Simulation summary

We ran r2SCAN meta-GGA on Ag4PdMg5 (#123) and found that its near-Fermi-level density of states (DOS, window half-width ≈ 0.2 eV) is 0.298 states/eV per atom.
When a slab model of the (111) surface of GaRh3 (approximately 13 Å thick, with In on the outermost Ga sites) is calculated with r2SCAN meta-GGA, the near-Fermi-level density of states (DOS, window half-width ≈ 0.2 eV) is 1.138 states/eV per atom.
We ran r2SCAN meta-GGA on Ga2IrBa (#194) and found that its near-Fermi-level density of states (DOS, window half-width ≈ 0.2 eV) is 0.713 states/eV per atom.
When the (100) face of TaTi2Ge2 (#127) (thickness t = 10.2 Å) is calculated with DFT (PBEsol), the near-Fermi-level density of states (DOS, window half-width ≈ 0.2 eV) is 0.874 states/eV per atom.
When Y4NbN5 (I4) is calculated with HSE12s+SOC, the near-Fermi-level density of states (DOS, window half-width ≈ 0.2 eV) is 0.243 states/eV per atom.
We ran HSE06 hybrid DFT on the (110) face of BiAu2Sr2 (#65) (thickness t = 13.5 Å) and found that its near-Fermi-level density of states (DOS, window half-width ≈ 0.2 eV) is 0.251 states/eV per atom.
We ran rev-vdW-DF2 on InPdPtCa (#216) and found that its near-Fermi-level density of states (DOS, window half-width ≈ 0.2 eV) is 0.479 states/eV per atom and its ⟨vF⟩ is 7.176 10⁵ m/s.
We ran r2SCAN+SOC on the (100) face of CuNb2Si2 (#71) (thickness t = 3.7 Å) and found that its near-Fermi-level density of states (DOS, window half-width ≈ 0.2 eV) is 0.948 states/eV per atom.